formula & space group & system & theory & remark & result \\
\hline
(010)-oriented orthorhombic HfNbTi$_{2}$O$_{8}$ surface & Cmmm & 10.0 Å slab & HSE06 & - & net magnetic moment μ 0.08 μB per atom \\
cubic Sc$_{2}$RuNi & Fm$\bar{3}$m & point defect Lu$_\text{Sc}$, 1 of 16 replaced & TM & doubtful: it includes the strain energy of another functional's geometry & energy of substitution 0.25 eV \\
orthorhombic Y$_{2}$Cr$_{3}$FeCo$_{2}$C$_{2}$ & Fmmm & - & HSE06 & not the ground state; doubtful: the cell isn't fully relaxed & net magnetic moment μ 1.41 μB per atom \\
trigonal Ag$_{4}$CuIn & P3m1 & - & PBEsol & - & formation energy 0.08 eV/atom \\